First-principles data

With r2SCAN+rVV10, we obtain for C10H24Cl4CuN4S2 (P-1, #2) a mean Bader charge on nitrogen atoms of -1.30 e, a mean Bader charge on hydrogen atoms of 0.18 e, a mean Bader charge on copper atoms of 0.98 e, a mean Bader charge on carbon atoms of 0.22 e, a mean Bader charge on sulfur atoms of 0.20 e and a mean Bader charge on chlorine atoms of -0.65 e.

With DFT-r2SCAN, we obtain for CaYPt2 (Amm2, #38) a DOS at the Fermi level (SOC included) of 0.45 per eV per atom and a SOC-corrected cohesive energy of 5.22 eV/atom.

Calculations on BiFe2Cl8 (C2/m, #12) with r2SCAN+U+rVV10 yield a Néel point of 25 K, a mean-field critical temperature of 147 K, a Weiss temperature θW of 102 K, a spin-wave bandwidth of 32 meV, a spin-wave velocity vsw (maximum) of 1.6 km/s and a minimum spin-wave velocity of 0.91 km/s.

With DFT-r2SCAN, we obtain for La5PdIn4 (P4/mmm, #123) a shortest La–Pd distance of 3.17 Å and a shortest La–In distance of 3.44 Å.

Calculations on K2BaCd2O4 (C2/m, #12) with r2SCAN shifted to the HSE06 gap yield a direct absorption edge (α = 1 μm⁻¹) of 2.87 eV, a calculated onset–gap separation (E_onset − E_gap) of 0.11 eV, a direct absorption edge (α = 10 μm⁻¹) of 3.84 eV, an absorption coefficient at 589 nm from direct transitions of 0.00 per μm and a photovoltaic efficiency limit of a 0.5 μm film from direct optical transitions of 6.0 %.

Calculations on Cu2PdF8 (C2/m, #12) with r2SCAN+rVV10 yield an effective electron mass at 16° to the a direction of 3.1 mₑ, an electron mass parallel to the b-axis of 6.5 mₑ and a conduction-band effective mass at 16° from the normal to the (001) plane of 14 mₑ.

Calculations on PbPmInBr6 (P-31c, #163) with r2SCAN+rVV10 yield a shortest Pm–Br distance of 2.88 Å, a shortest Pb–Br distance of 3.02 Å and a shortest In–Br distance of 3.24 Å.

With DFT-r2SCAN, we obtain for Ca2Zn7In (P-4m2, #115) a DOS(EF) of 0.42 per eV per atom.